DFT results

crystal	symmetry	expt.	functional	remark	calculated bandgap [eV]
SrNb2O4	Pbcm, orthorhombic	-	HSE06	-	1.86
YCuAs2	P4/nmm, tetragonal	-	r²SCAN	-	0.00
La4AgO7	C2/m, monoclinic	-	HSE06	-	1.42
K16YBi7Cl40	Cm, monoclinic	-	HSEsol	-	4.45
Pb7Sn8NbTe16	Cm, monoclinic	-	HSE06	-	0.00
PbZn7(O2)8	R-3, rhombohedral	-	r2SCANh	-	3.72
TaV2	I4/mmm, tetragonal	TaV2 (C-15, Fd-3m): band gap 0 eV (a metal, no gap)	r²SCAN	-	0.00
thulium oxyselenide (Tm2O2Se)	P-3m1, trigonal	-	HSE06	4f levels left out	3.08